Simulation summary

crystal  symmetry  system  theory  remark  result
alpha-quartz silicon(IV) oxide  P3_221, no. 154  (Al_Si + N_O) complex, charge +1, spin 1/2, about C1 symmetry, nucleus: O with 1 Si at 1.59 Å and 1 Al at 1.69 Å, 2.61 Å from the atom with the most spin  PBEsol on HSE06 geometries  -  a_iso(¹⁷O) -11.2 MHz; oxygen-17 anisotropic hyperfine constant b, defined by A∥ = a + 2b -2.67 MHz; ¹⁷O C_Q -2.86 MHz; Voronoi spin population of the atom 0.017 electrons
monoclinic HfO2  P21/c  F on O's site next to N on O's site, charge +1, spin 1/2, on the O site with 3 Hf at a mean 2.08 Å and the O site with 3 Hf at a mean 2.08 Å, about C1 symmetry, nucleus: O with 3 Hf at 2.06 to 2.16 Å, 2.75 Å from the atom with the most spin  r2SCAN on HSE06 geometries  this charge is never the stable one; in a test radical the isotropic part was over 25% off the all-electron value  a_iso(¹⁷O) -5.45 MHz; oxygen-17 anisotropic hyperfine constant b, defined by A∥ = a + 2b -4.47 MHz
α-aluminum(III) oxide  -  As_O, charge 0, spin 1/2, about C2 symmetry, nucleus: O with 4 Al at 1.85 to 1.95 Å, 2.96 Å from the atom with the most spin, mean of 2 alike  r2SCAN on HSE06 geometries  in a test radical the isotropic part was over 25% off the all-electron value  a_iso(¹⁷O) -9.34 MHz; oxygen-17 anisotropic hyperfine constant b, defined by A∥ = a + 2b -2.56 MHz